PBEsol predicts that the band of the O-H stretch of weakly hydrogen-bonded OH bonded to Si (one mode per cell) at the reacting site after the step O-H* + HfCl4 → O-HfCl3* + HCl on SiO2(101) (α-cristobalite) terminated by 2.4 OH and 2.4 trimethylsilyloxy groups per nm² (lateral cell size 1.6 nm²) (remark: not checked against measurements; one of several forms of this termination; the product may have lower forms) has an infrared intensity (per cell, field normal to the surface) of 19 km/mol.